Compound & Space group & Case & Functional & Result \\
\hline
CaCo$_{2}$Si$_{2}$ & I4/mmm & - & r2SCAN+rVV10 & density of states N(E) averaged over approximately E$_{F}$ ± 0.2 eV 0.351 states/eV per atom \\
PtAu$_{2}$ & P-3m1 & - & PBEsol+SOC & density of states N(E) averaged over approximately E$_{F}$ ± 0.2 eV 0.433 states/eV per atom; mean Fermi velocity ⟨v$_{F}$⟩ 7.394 10⁵ m/s \\
YPtAuAg & I-4m2 & [001] axis strained uniaxially by -0.5% & r2SCAN & density of states N(E) averaged over approximately E$_{F}$ ± 0.2 eV 0.517 states/eV per atom; mean Fermi velocity ⟨v$_{F}$⟩ 4.960 10⁵ m/s; energy difference ΔE with respect to the unstrained lattice 0.167 meV/atom; σ$_{uniaxial}$ (tensile > 0) -0.198 GPa \\
Ti5TaSb2 & P-4m2 & - & rev-vdW-DF2 & density of states N(E) averaged over approximately E$_{F}$ ± 0.2 eV 1.590 states/eV per atom \\
NiB$_{2}$ & P6$_{3}$/mmc & - & r2SCAN+SOC & density of states N(E) averaged over approximately E$_{F}$ ± 0.2 eV 0.402 states/eV per atom \\
In2YSi2 & I4/mmm & - & r2SCAN & density of states N(E) averaged over approximately E$_{F}$ ± 0.2 eV 0.507 states/eV per atom; direction-averaged Drude plasma frequency 7.081 eV; ω$_{p}$ (basal plane) 5.739 eV; c-axis Drude plasma frequency 9.193 eV; product of resistivity and electron mean free path, averaged over directions 9.492 10⁻¹⁶ Ω m²; ρλ perpendicular to the c-axis 13.70 10⁻¹⁶ Ω m² \\
CaYAg$_{2}$Ge$_{2}$ & P-3m1 & - & HSE06 & density of states N(E) averaged over approximately E$_{F}$ ± 0.2 eV 0.396 states/eV per atom; VRH shear modulus G 39.21 GPa; E$_{Hill}$ 97.21 GPa; elastic stiffness c11 147.2 GPa; elastic stiffness c12 45.14 GPa; elastic stiffness c13 35.49 GPa \\
ScZrZn2 & Fm-3m & - & revTPSS & density of states N(E) averaged over approximately E$_{F}$ ± 0.2 eV 0.877 states/eV per atom; mean Fermi velocity ⟨v$_{F}$⟩ 2.668 10⁵ m/s \\
Sc$_{2}$ZrIn & Pmm2 & - & OFR2 & density of states N(E) averaged over approximately E$_{F}$ ± 0.2 eV 0.824 states/eV per atom; mean Fermi velocity ⟨v$_{F}$⟩ 2.440 10⁵ m/s \\
Ta$_{2}$V$_{2}$CN & Pm & - & HSE06 & density of states N(E) averaged over approximately E$_{F}$ ± 0.2 eV 0.410 states/eV per atom \\
Mn$_{3}$FeAl$_{4}$ & P4/mmm & +1.5% equibiaxial strain in (110) & PBEsol & density of states N(E) averaged over approximately E$_{F}$ ± 0.2 eV 0.768 states/eV per atom; near-E$_{F}$ spin polarization -33.47 %; largest local magnetic moment (spin contribution) 2.087 Bohr magnetons; energy difference ΔE with respect to the unstrained lattice 4.993 meV/atom \\
CaLaRhCu & Amm2 & - & PBEsol & density of states N(E) averaged over approximately E$_{F}$ ± 0.2 eV 0.628 states/eV per atom; mean Fermi velocity ⟨v$_{F}$⟩ 3.914 10⁵ m/s \\
ZrNbSb & I4/mmm & +2% equibiaxial strain in (100) & r2SCAN & density of states N(E) averaged over approximately E$_{F}$ ± 0.2 eV 0.561 states/eV per atom; energy difference ΔE with respect to the unstrained lattice 6.846 meV/atom; average in-plane normal stress (+ tensile, − compressive) 2.480 GPa \\
SrTiPt2Al & I-4m2 & - & WC & density of states N(E) averaged over approximately E$_{F}$ ± 0.2 eV 1.062 states/eV per atom \\
barium antimonate & P4/mmm & - & MS1 & density of states N(E) averaged over approximately E$_{F}$ ± 0.2 eV 0.234 states/eV per atom \\
HfNb$_{3}$CN$_{3}$ & Pm-3m & - & HSEsol & density of states N(E) averaged over approximately E$_{F}$ ± 0.2 eV 0.369 states/eV per atom \\